Computed values

Formula & System & Theory & Remark & Result \\
\hline
N vacancy near the Si$_3$N$_4$/GaN interface, polar faces of GaN & 1.4 Å deep in GaN from interface 1, the Ga-polar (0001) face of GaN in contact with Si$_3$N$_4$, 4-fold Ga coordinated & DFT-r2SCAN & one site in one model; the same calculation in HSE06 missed its lab check & ε(+1/0) − E$_{VBM}$, GaN 2.36 eV \\
V_N defect in the interface region of Al$_2$O$_3$ on GaN(0001) & 1.5 Å inside GaN from interface 1, Al$_2$O$_3$/GaN on the (0001) Ga face & DFT-HSE06 & one site in one model; a metastable level; this method missed its lab check & ε(0/-1) − E$_{VBM}$, GaN 2.74 eV \\
near-interface Ga dangling bond backed by three N, SiO$_2$ on the polar faces of GaN & 0.7 Å inside GaN from interface 1, SiO$_2$/GaN on the (0001) Ga face & HISS & one site in one model; the same calculation in HSE06 failed its lab check on Si and SiC & ε(+1/0) − E$_{VBM}$, GaN 3.48 eV \\
interstitial H near the interface of pseudomorphic Al0.25Ga0.75N on GaN(0001) & 2.7 Å into the GaN from interface 1, the Ga face, (0001), of GaN against Al0.25Ga0.75N, bonded to 1 N at charge +1, bonded to 3 Ga at charge -1 & DFT-HSE06 & one site in one model; a metastable level; this method missed its lab check & ε(0/-1) − E$_{VBM}$, GaN 2.02 eV; E$_C$ − E$_t$ (0/-1, GaN) 1.19 eV; ε(0/-1) − E$_{VBM}$, Al$_{0.25}$Ga$_{0.75}$N 2.26 eV; E$_C$ − E$_t$ (0/-1, Al$_{0.25}$Ga$_{0.75}$N) 1.46 eV \\